Computed values

Task: estimate the DFT (r2SCAN) result for In1 Pt1 Y1 (Pnma, orthorhombic).
Answer: density 10.13 g/cm³, energy above competing phases 26 meV/atom, cohesive energy 5.17 eV/atom and states at Fermi level 0.49 per eV per atom

Q: What does DFT (r2SCAN) give for Cu3 Gd1 S3 (R-3, rhombohedral)?
A: The largest atomic moment is 6.95 μB, the magnetisation is 0.00 T and the lead of parallel spins over the best other order is -2 meV per magnetic atom.

Task: estimate the hybrid DFT (HSE06) result for Co1 Cr1 Fe2 O6 (R3, rhombohedral).
Answer: theoretical band gap 2.7 eV

Q: What does hybrid DFT (HSE06) give for Bi2 Cs2 Ga2 O7 (P-3m1, trigonal)?
A: The theoretical least direct gap is 4.72 eV.

Task: estimate the DFT (r2SCAN) result for CuRh2O6 (Pnnm).
Answer: density 6.65 g/cm³, energy above competing phases 61 meV/atom and cohesive energy 4.29 eV/atom

Q: What does DFT (r2SCAN) give for Gd3Ta2N6 (I4/mmm)?
A: The density is 9.90 g/cm³, the cohesive energy is 6.73 eV/atom and the states at Fermi level is 0.12 per eV per atom.

Task: estimate the DFT (r2SCAN) result for Ag1 Eu1 Sb1 (P63/mmc, hexagonal).
Answer: largest atomic moment 6.92 μB, magnetisation 1.00 T, size of the spin polarisation at Fermi level 99 % and lead of parallel spins over the best other order 6 meV per magnetic atom

Q: What does DFT (PBE) give for Hf3 K1 N1 O5 (Pmc21, orthorhombic)?
A: The volume is 13 Å³/atom.

Task: estimate the DFT (PBE) result for As3 Sc6 Zr1 (P63mc, hexagonal).
Answer: net moment 0.0 μB/atom

Q: What does DFT (PBE) give for In5 Rh1 Tb1 (P4/mmm, tetragonal)?
A: The shear modulus is 34.1 GPa and the Young's modulus is 88 GPa.

When Ca4Al2(CO3)(OH)12·5H2O (P1) is measured, the density is 2.17 g/cm³ (monocarboaluminate).
Q: What does r²SCAN+rVV10 give for calcium monocarboaluminate (Ca4Al2(CO3)(OH)12·5H2O)?
A: The density is 2.28 g/cm³, the energy above competing phases is -6 meV/atom and the cohesive energy is 4.47 eV/atom.

Q: What does DFT (PBE) give for F6 Fe1 Li1 Ni1 (Cm, monoclinic)?
A: The density is 3.79 g/cm³ and the cohesive energy is 4.21 eV/atom.